Calculated properties

With r2SCAN+rVV10, we obtain for SiH4 adsorbed on bare Ge(100), with buckled dimers (p(2×2)) (coverage 0.78 per nm², intact) (remark: this method missed its lab check) an E_ad (negative values indicate attraction to the surface) of -0.37 eV.
With rev-vdW-DF2//r2SCAN+rVV10, we obtain for AlMe2Cl adsorbed on the bare Cu₂O(111) surface (molecularly adsorbed at 0.81 per nm²) (remark: not checked against measurements; counts from the monomer, though the vapour can be largely dimers; the surface is metastable, as it has a lower form; at best metastable, as a reacted form is lower in r2SCAN+rVV10) an E_ad (negative values indicate attraction to the surface) of -2.51 eV.
With ωB97M-V//r2SCAN+rVV10, we obtain for atomic N adsorbed on amorphous InGaZnO4 with 6.9 OH per nm² (coverage 0.86 per nm²) (remark: not checked against measurements; one small patch, and a learned potential made the glass; the surface is metastable, as it has a lower form; a bond of the surface opens) an E_ad (negative values indicate attraction to the surface) of -1.66 eV and a binding energy relative to ½ N₂ (negative = more stable than ½ N₂) of 3.35 eV.
Calculations on H2S adsorbed on fluorinated α-Al2O3(1-102), with 8.2 terminal F and 8.2 bridging F per nm² (coverage 0.82 per nm², intact) with rev-vdW-DF2//r2SCAN+rVV10 (remark: not checked against measurements; the surface is metastable, as it has a lower form; a bond of the surface opens) yield an E_ad (negative values indicate attraction to the surface) of -0.45 eV.